We ran r²SCAN on Mn4NiSb2 [I4/mcm, tetragonal] and found that its volume per atom is 18 A^3/atom.
When ordered SnSb0.5As0.5 [R-3m, rhombohedral] is calculated with r²SCAN+rVV10, the theoretical electronic band gap is 0.0 eV.
When Gd3Si2O8Br [Ima2, orthorhombic] is calculated with r²SCAN, the E_form is -3.4 eV/atom.
When Zr8TiNbZn2Sb4 [I-42m, tetragonal] is calculated with r²SCAN, the elastic shear modulus is 64 GPa and the elastic modulus (E) is 164 GPa.
We ran r²SCAN on the (100) surface of Sc3TaFe8 [P-4m2] and found that its surface energy per unit area is 2.3 J/m^2.
We ran r²SCAN on YPaO4 [I4_1/amd, tetragonal] and found that its theoretical electronic band gap is 3.2 eV.
When SrAlSbO [P6_3mc, hexagonal] is calculated with r²SCAN+rVV10, over all directions, the electron effective mass is 0.28 mₑ.
When Ruddlesden-Popper Sr3Hf2O7 [Cmc2_1, orthorhombic] is calculated with r²SCAN, the bulk modulus is 143 GPa.
When Zr19C16As4 [C2/m] is calculated with r²SCAN, the volume per atom is 14 A^3/atom.
We ran r²SCAN on SnB3O6 [Pa-3, cubic] and found that its density is 2.82 g/cm3, its energy relative to the most stable decomposition products is 97 meV/atom and its cohesive energy Ec is 6.13 eV/atom.
When the (001) surface plane of SiAs2O5 [P2_1, monoclinic] is calculated with r²SCAN, the IP is 6.3 eV.
We ran r²SCAN+rVV10 on SrLaMnAlO6 [P6_3/mmc, hexagonal] and found that its total magnetic moment per atom is 0.0 μ_B/atom.